Simulation summary

- monoclinic Sc5O2 in C2/c: DFT-PBEsol bulk modulus B 102 GPa
- trigonal AlGeO3 in P-31m: MACE-MPA-0 (machine-learned potential) bulk modulus B 142 GPa
- orthorhombic AgCa2N in Cmcm: PET-OMAD-S (machine-learned potential) bulk modulus B 51 GPa
- monoclinic Te in C2: DFT (LDA) bulk modulus B 39 GPa; vs experiment: Te (hexagonal, P3121): bulk modulus 23.02 GPa
- MnFe3Ni2 in C2/m: DFT-PBEsol (remark: doubtful) bulk modulus B 200 GPa
- monoclinic ZnSbTe2Cl in C2/m: PET-MAD-S 1.6 (machine-learned potential) bulk modulus B 24 GPa
- tetragonal SnPbSr2O in P4/mmm: DFT-PBEsol bulk modulus B 52 GPa
- Sn4Ge4TeSSe6 in Pm: SevenNet-l3i5 (machine-learned potential) bulk modulus B 31 GPa
- orthorhombic AuBa2As in Immm: DFT-r2SCAN bulk modulus B 39 GPa
- triclinic Pt3PdFe in P-1: PET-OMat-S (machine-learned potential) bulk modulus B 160 GPa
- orthorhombic Ni5Ti in Cmmm: EAM (force field) bulk modulus B 158 GPa
- orthorhombic SrBa3SeTe3 in Amm2: PET-OMAD-S (machine-learned potential) bulk modulus B 34 GPa
- monoclinic MoZnO4 in C2/c: rVV10 bulk modulus B 60 GPa
- hexagonal Zn3YN3 in P63/mmc: DFT-PBEsol bulk modulus B 157 GPa
- orthorhombic CuAu2Ca2 in Immm: MACE-MPA-0 (machine-learned potential) bulk modulus B 54 GPa
- tetragonal AlSrBa2O in P4/mmm: HISS bulk modulus B 37 GPa
- rhombohedral MoCo2Si3 in R3m: DFT-PBEsol bulk modulus B 209 GPa
- orthorhombic In2AsSb in Pmc21: PET-OMat-S (machine-learned potential) bulk modulus B 43 GPa
- rhombohedral InScS2 in R-3m: DFT-PBEsol bulk modulus B 54 GPa
- tetragonal Mo4WTa5 in P4/mmm: SevenNet-l3i5 (machine-learned potential) bulk modulus B 238 GPa
- Ti5CrRh4 in P4/mmm: MACE-MPA-0 (machine-learned potential) bulk modulus B 179 GPa
- tetragonal PtCo4 in I4/m: MEAM (force field) bulk modulus B 204 GPa
- BaGaAlTe4 in P4/nbm: PET-OMat-S (machine-learned potential) bulk modulus B 19 GPa
- monoclinic InAl2Cu3Se6 in C2: PET-MAD-S 1.6+D3(BJ) (machine-learned potential) bulk modulus B 30 GPa
- GaAl4As3Sb2 in I-4m2: PET-MAD-S 1.6 (machine-learned potential) bulk modulus B 60 GPa
- cubic CuMn4S8 in F-43m: PET-OMat-S (machine-learned potential) (remark: not the ground state) bulk modulus B 62 GPa
- orthorhombic AlIn2N2As in Imm2: SevenNet-0 (machine-learned potential) bulk modulus B 82 GPa
- orthorhombic CdCaBaSb2 in Cmc21: PET-OMat-S (machine-learned potential) bulk modulus B 33 GPa
- Cu11Al in P-62m: EAM (force field) bulk modulus B 137 GPa
- BaCaPdAg in C2: PET-OMat-S (machine-learned potential) bulk modulus B 29 GPa
- tetragonal CaSrSi in P4/nmm: DFT-PBEsol bulk modulus B 35 GPa
- monoclinic AlCdCuS3 in Cm: DFT-PBEsol bulk modulus B 78 GPa